DFT results

compound	symmetry	functional	mean Bader basin volume V_Bader of K [Å³]	mean Bader basin volume V_Bader of Tl [Å³]	mean Bader basin volume V_Bader of Ga [Å³]	mean Bader basin volume V_Bader of I [Å³]
K2Tl3GaI6	C2/m	r2SCAN+rVV10	22.2	34.0	26.3	53.5